Simulation summary

[PET-OMAD-S (machine-learned potential)] karrooite (Ti₂MgO₅), -1.6% (010) biaxial strain: energy relative to the unstrained cell = 5.104 meV/atom, mean in-plane stress, positive in tension = -4.620 GPa
[PET-OMat-S (machine-learned potential)] CuCo₂Ca₂O₅ (space group #38), +1% (001) biaxial strain: energy relative to the unstrained cell = 0.933 meV/atom, mean in-plane stress, positive in tension = 1.116 GPa
[PET-OMAD-S (machine-learned potential)] ordered Hg₀.₂₅Cd₀.₇₅Se₀.₅Te₀.₅ (space group #160), -3% (101̄0) biaxial strain: energy relative to the unstrained cell = 10.92 meV/atom, mean in-plane stress, positive in tension = -1.850 GPa
[PET-MAD-S 1.6 (machine-learned potential)] Si₂GeC₃ (space group #8), -1.6% (100) biaxial strain: energy relative to the unstrained cell = 9.610 meV/atom, mean in-plane stress, positive in tension = -9.214 GPa
[rigid-ion Morse (force field)] NiAs-type BaO, -1% (101̄0) biaxial strain: energy relative to the unstrained cell = 1.305 meV/atom, mean in-plane stress, positive in tension = -1.011 GPa
[PET-MAD-S 1.6 (machine-learned potential)] WZr₈ (space group #139), -0.5% (001) biaxial strain: energy relative to the unstrained cell = 0.226 meV/atom, mean in-plane stress, positive in tension = -0.308 GPa
[r²SCAN] Ga (space group #166), -1.5% (0001) biaxial strain (remark: doubtful): energy relative to the unstrained cell = 4.467 meV/atom
[CHGNet 0.3.0 (machine-learned potential)] SnCuU (space group #194), +3% (0001) biaxial strain: energy relative to the unstrained cell = 5.922 meV/atom, mean in-plane stress, positive in tension = 3.021 GPa
[EAM (force field)] Ta4Au (space group Fmmm), -0.8% biaxial strain in the (001) plane (remark: doubtful: it relaxed to a cell whose proportions differ from the given one's by over 8%): energy relative to the unstrained cell = 1.949 meV/atom, mean in-plane stress, positive in tension = -2.175 GPa
[PET-OMat-S (machine-learned potential)] kesterite ZnCu₂GeS₄, -3% [110] uniaxial strain, lateral dimensions fixed: energy relative to the unstrained cell = 7.331 meV/atom, uniaxial stress, positive in tension = -4.155 GPa
[PBEsol] Al₃Zr₅ (space group #140), -2.25% [001] uniaxial strain, lateral dimensions fixed: energy relative to the unstrained cell = 6.141 meV/atom, uniaxial stress, positive in tension = -4.371 GPa
[PET-MAD-S 1.6 (machine-learned potential)] Al₃Cu₂CoTaScLi (space group #6), +1.6% equibiaxial strain in (001), other strain components zero: energy relative to the unstrained cell = 5.414 meV/atom, mean in-plane stress, positive in tension = 3.472 GPa
[PET-MAD-S 1.6 (machine-learned potential)] ZnPbMg₂Te₄ (space group #6), uniaxial [100] strain of +0.5%: energy relative to the unstrained cell = 0.079 meV/atom, uniaxial stress, positive in tension = 0.154 GPa
[SevenNet-0 (machine-learned potential)] C40 MoSi₂, uniaxial [0001] strain of +1.5%: energy relative to the unstrained cell = 0.479 meV/atom, uniaxial stress, positive in tension = 0.656 GPa
[LDA] TaP (space group #109), +1.6% [110] uniaxial strain, lateral dimensions fixed: energy relative to the unstrained cell = 5.743 meV/atom, uniaxial stress, positive in tension = 7.662 GPa
[Stillinger-Weber (force field)] Zn₂Cd₄S₃Te₃ (space group #8), +0.5% (001) biaxial strain: energy relative to the unstrained cell = 0.463 meV/atom, mean in-plane stress, positive in tension = 0.542 GPa
[PET-MAD-S 1.6+D3(BJ) (machine-learned potential)] SnZr₂SSe₅ (space group #8), +0.8% (001) biaxial strain: energy relative to the unstrained cell = 0.733 meV/atom, mean in-plane stress, positive in tension = 0.611 GPa
[PET-OMAD-S (machine-learned potential)] hexagonal Pd₂Si, -3% equibiaxial strain in (112̄0), other strain components zero: energy relative to the unstrained cell = 34.21 meV/atom, mean in-plane stress, positive in tension = -14.40 GPa
[PBEsol] CdCaBaSb₂ (space group #36), uniaxial [100] strain of +2%: energy relative to the unstrained cell = 2.509 meV/atom, uniaxial stress, positive in tension = 1.256 GPa
[PBEsol] K₆AsBi (space group #187), -0.5% (101̄0) biaxial strain: energy relative to the unstrained cell = 0.170 meV/atom, mean in-plane stress, positive in tension = -0.122 GPa
[r²SCAN] ordered Ba₀.₂₅Sr₀.₇₅ZrO₃ (space group #111), -0.5% (001) biaxial strain: energy relative to the unstrained cell = 0.768 meV/atom, mean in-plane stress, positive in tension = -1.485 GPa
[PET-OMAD-S (machine-learned potential)] θ-Al₂O₃, strained +2.25% in shear between [100] and [010]: energy relative to the unstrained cell = 1.788 meV/atom, shear stress = 2.725 GPa
[HISS] IrCaO₃ (space group #182), +1.5% (0001) biaxial strain (remark: doubtful): energy relative to the unstrained cell = 3.978 meV/atom
[PET-MAD-S 1.6 (machine-learned potential)] HgPb₄Te₅ (space group #139), +1% (001) biaxial strain: energy relative to the unstrained cell = 2.072 meV/atom, mean in-plane stress, positive in tension = 0.946 GPa
[SevenNet-0 (machine-learned potential)] AlPt₈ (space group #139), uniaxial [001] strain of -2%: energy relative to the unstrained cell = 0.972 meV/atom, uniaxial stress, positive in tension = -0.981 GPa
[r2SCAN+D3(BJ)] triclinic NbS₃, -0.8% (001) biaxial strain: energy relative to the unstrained cell = 1.503 meV/atom, mean in-plane stress, positive in tension = -1.436 GPa
[PBEsol] MoW₃Nb (space group #42), uniaxial [010] strain of +2% (remark: doubtful): energy relative to the unstrained cell = 6.111 meV/atom
[PET-OMAD-S (machine-learned potential)] rhombohedral NbKO₃, strained +1.5% in shear between [112̄0] and [11̄00]: energy relative to the unstrained cell = 0.573 meV/atom, shear stress = 0.969 GPa
[PET-OMat-S+D3(BJ) (machine-learned potential)] ordered K₀.₆Li₀.₄NbO₃ (space group #127), +1.5% (110) biaxial strain: energy relative to the unstrained cell = 6.325 meV/atom, mean in-plane stress, positive in tension = 5.037 GPa
[r²SCAN] BiInHg₂Sr (space group #12), +2% equibiaxial strain in (010), other strain components zero: energy relative to the unstrained cell = 5.654 meV/atom, mean in-plane stress, positive in tension = 1.474 GPa
[r²SCAN] Mg₆FeGe₂ (space group #189), -3% (112̄0) biaxial strain (remark: doubtful: the cells may be in different spin or electronic states, so their differences needn't come from the stated change): energy relative to the unstrained cell = 13.39 meV/atom
[PET-OMat-S (machine-learned potential)] MnNi2As (space group P4/mmm), -1.6% biaxial strain in the (001) plane: energy relative to the unstrained cell = 2.783 meV/atom, mean in-plane stress, positive in tension = -2.295 GPa